DFT results

The 155Gd Mössbauer effect in tetragonal GdAgOSe [P4bm, tetragonal] was studied in r²SCAN, where its mean isomer shift against a source in SmPd3 equals 0.53 mm/s.